First-principles data

We ran r2SCAN meta-GGA on Zn-for-Ni substitution in amorphous Ni50Ta50 (mean value over the sites sampled) (remark: this method missed its lab check; a learned potential made the glass; only 2 sites gave a value; sites were chosen for an easy hop of the host's atom) and found that its activation energy of the vacancy hop relative to Ni's own (barrier difference less binding) is 0.04 eV.

When Ag-for-Ni substitution in amorphous Ni60Nb40 (mean value over the sites sampled) is calculated with RPBE on r2SCAN geometries (remark: the same calculation in r2SCAN missed its lab check; a learned potential made the glass; only 1 site gave a value; sites were chosen for an easy hop of the host's atom), the activation energy of the vacancy hop relative to Ni's own (barrier difference less binding) is -0.47 eV.

When Ga-for-Ni substitution in amorphous Ni55W45 (mean value over the sites sampled) is calculated with PBEsol on r2SCAN geometries (remark: the same calculation in r2SCAN missed its lab check; a learned potential made the glass; some hops end in hardly any well; only 2 sites gave a value; sites were chosen for an easy hop of the host's atom), the activation energy of the vacancy hop relative to Ni's own (barrier difference less binding) is -0.19 eV.

We ran r2SCAN meta-GGA on Zr on Ni's site in amorphous Ni50Zr50 (mean over sites) (remark: this method missed its lab check; a learned potential made the glass; only 1 site gave a value; sites were chosen for an easy hop of the host's atom) and found that its activation energy of the vacancy hop relative to Ni's own (barrier difference less binding) is -0.62 eV.

When Bi-for-Ni substitution in amorphous Ni50Ta50 (mean value over the sites sampled) is calculated with PBEsol on r2SCAN geometries (remark: the same calculation in r2SCAN missed its lab check; a learned potential made the glass; some hops end in hardly any well; only 1 site gave a value; sites were chosen for an easy hop of the host's atom), the activation energy of the vacancy hop relative to Ni's own (barrier difference less binding) is -0.01 eV.

When Be-for-Ni substitution in amorphous Ni55W45 (mean value over the sites sampled) is calculated with RPBE on r2SCAN geometries (remark: the same calculation in r2SCAN missed its lab check; a learned potential made the glass; only 2 sites gave a value; sites were chosen for an easy hop of the host's atom), the activation energy of the vacancy hop relative to Ni's own (barrier difference less binding) is 0.04 eV.